Calculated properties

Formula & Space group & System & Functional & Remark & Result \\
\hline
amorphous Ga-Zn oxide (Ga:Zn = 1:2) & - & Zn atom (bonded to 4 O; 3.81 Å from the defect) at an O vacancy (charge 0; the missing O was bonded to 1 Ga and 3 Zn; nearest metals Zn at 1.4 Å, Ga at 1.7 Å, Zn at 1.9 Å, Zn at 2.4 Å and Zn at 3.4 Å) & HSE06 on r²SCAN geometries & such values missed their lab check; a learned potential made the glass & quadrupole coupling C_Q of ⁶⁷Zn -11.8 MHz \\
an extra Ag atom in organosilicate glass (SiCOH) with one methyl group to each Si & - & mean over cells' lowest sites & HSE06 on r²SCAN geometries & not checked against measurements; the glass is a bond-switching model; an electronic state is unsure; this method may prefer other sites; inside a band & transition level above valence band (+2/+1) -0.90 eV \\
In-Ga-Zn oxide (amorphous, 1:1:4 metal atomic ratio) & - & O atom (bonded to 4 Zn; 3.85 Å from the defect) at an O vacancy (charge 0; the missing O was bonded to 1 Ga and 2 Zn; nearest metals Ga at 1.5 Å, Zn at 1.7 Å, Zn at 2.2 Å, Zn at 3.1 Å and Zn at 3.2 Å) & LAK on r²SCAN geometries & such values missed their lab check; a learned potential made the glass; the sign means little, as η is near 1 & quadrupole coupling C_Q of ¹⁷O 1.90 MHz \\
4H-carborundum & P63mc & complex of interstitial O and the C self-interstitial, total magnetic moment 0 μB for q = +2 and 1 μB for q = +1 & DD-r²SCAN & - & mass-weighted displacement ΔQ between the charge states (+2/+1) 0.73 amu^½ Å; largest displacement of an atom between the charge states (+2/+1) 0.08 Å \\
reaction of HF and H3O⁺ with GeH2(OH)-GeH3 in water breaking the Ge-Ge bond (cluster model of Ge) & - & direct reaction with 1 M pre-associated etchant without forming an adduct, 3 extra explicit solvent waters & PBE0-D3(BJ)/SMD//B3LYP-D4 & this method missed its lab check; the change with temperature is unreliable; ωB97M-V's barriers for Ge and SiGe are far above those from measured etch rates & log10 of the Eyring rate per bond in s⁻¹ (80 °C, 1 mol/L of preassociated etchant) -11.6 \\
[Ta(C2H4O2)(OH)4]− in water & - & octahedral, singlet, ligand bound by 2 alcohol O; ligand, in any protonation state: ethylene glycol & ωB97M-V/SMD//B3LYP-D4 with 12 explicit outer waters & - & total intrinsic atomic orbital charge on the outer waters -0.33 e \\
gaseous AlBr3(thf) & - & name: tribromo(tetrahydrofuran)aluminium & binary-encounter-Bethe (BEB) theory on G0W0 levels//ωB97X-D3(BJ) & not checked against measurements & total electron-impact ionization cross section at 12 eV 1.49 Å²; total electron-impact ionization cross section at 15 eV 5.35 Å²; total electron-impact ionization cross section at 20 eV 11.7 Å²; total electron-impact ionization cross section at 30 eV 20.4 Å²; total electron-impact ionization cross section at 50 eV 26.7 Å²; total electron-impact ionization cross section at 70 eV 27.5 Å² \\
gas-phase abstraction Al(CH3CH(CH3)O)(CH3)2 + F → Al(CH3CH(CH3)O)(CH2)(CH3) + HF & - & - & transition-state theory with Eckart tunneling on ωB97M-V//ωB97X-D3(BJ) & in ωB97M-V at 300 °C it's limited by collisions, so only an upper bound; overstated, as the saddle lies below the reactants; the pair may be trapped as a complex & log10 of the reaction probability per collision (100 °C, high-pressure limit) 0.0; log10 of the reaction probability per collision (200 °C, high-pressure limit) 0.0; log10 of the reaction probability per collision (300 °C, high-pressure limit) 0.0; log10 of the reaction probability per collision (400 °C, high-pressure limit) 0.0 \\
first transition state in the aqueous cleavage of the Si-O bond of Si(OH)3-OSO2OH (a cluster model of SiO2 in sulfuric acid) by water (helped by NH3) & - & 3 further explicit waters, etchant at 1 mol/L, associative path; at this point: Si-O forms & B3LYP-D4/C-PCM & - & Si-O distance (bond to the leaving group) 1.729 Å; magnitude of the imaginary frequency 145 cm-1; Si-O distance (forming bond) 2.347 Å; angle between the forming bond and the bond to the leaving group 176 degrees \\
a single Pt adatom on monolayer 1T-PtS2 & - & - & rev-vdW-DF2 & the same calculation in r2SCAN+rVV10 missed its lab check on barriers & hopping diffusion barrier in the easiest direction 0.144 eV \\
β-gallium sesquioxide & C2/m & complex of a S atom occupying an O lattice site and a Be atom occupying a Ga lattice site, charge +1, at a 4-fold site of Ga and a 3-fold site of O, C1 symmetry, atom: the defect's Be, with 3 O and 1 S as neighbours & r²SCAN & - & on-site force constant (stiffest axis, with all other atoms held) 17.9 eV/Å²; on-site force constant (middle axis, with all other atoms held) 14.4 eV/Å²; on-site force constant (softest axis, with all other atoms held) 9.73 eV/Å² \\
ordered Hf0.5Zr0.5O2 & Pc & complex of a W atom occupying a Hf lattice site and a Ga atom occupying a Hf lattice site, polar orthorhombic phase, Hf and Zr in alternate (001) planes, charge 0, spin 1/2, about C1 symmetry, nucleus: O with 1 W at 1.94 Å, 1 Hf at 2.22 Å and 1 Zr at 2.22 Å, 1.94 Å from the atom with the most spin & r²SCAN on HSE06 geometries & in a test radical the isotropic part was over 25% off the all-electron value & isotropic ¹⁷O hyperfine coupling a -4.96 MHz; axial ¹⁷O hyperfine coupling b (A∥ = a + 2b) -8.63 MHz \\
reaction cyclo[C(CH3)(Si)CHCHCHCH]* → (MeCp)* + Si* on Sc/Si-terminated ScSi(010) (axes c < a < b) & - & - & rev-vdW-DF2 & not checked against measurements & reaction energy (each species adsorbed separately) -1.65 eV \\
an O vacancy in a stack of monoclinic HfO2(010) between Mo(110) electrodes & - & 4.1 Å from the electrode's outer plane at interface 2, in the monoclinic HfO2, at a site bonded to 4 Hf, 9.4×10¹³ per cm² & HSE & one site in one model; only metastable here; not checked against measurements & formation energy at the electrode's Fermi level (against O2 molecules) 6.22 eV; scavenging energy to move this site's O into the electrode (negative if favourable) (between the electrode's inner atoms) 5.74 eV; energy to move this site's O to the nearer interface (negative if favourable) 1.50 eV \\
2H-MoSe2 (space group P63/mmc) with Hf replacing 4.17% of the Mo atoms (6.7×10²⁰ cm⁻³) & - & ordered uncharged dopants in a bulk layered crystal, r2SCAN+rVV10-optimized lattice of the undoped material, spin-orbit effects ignored & HSE06 on r²SCAN+rVV10 geometries & not checked against measurements & theoretical band gap of the undoped host 1.388 eV \\
Hf0.5Zr0.5O2 (polar orthorhombic, Pca2_1) co-doped with La on 3.12% and Gd on 3.12% of cation sites, with charge-compensating vacancies on 1.56% of the O sublattice & - & stress-free boundary conditions, one quasirandom Hf15Zr15LaGdO63 simulation cell, whole-cell polarization switching that swaps polar and spacer layers & r²SCAN+rVV10 & this method missed its lab check; real films switch at far lower fields & intrinsic coercive field from the path's steepest slope (forward) 10.3 MV/cm; intrinsic coercive field from the path's steepest slope (backward) 10.2 MV/cm \\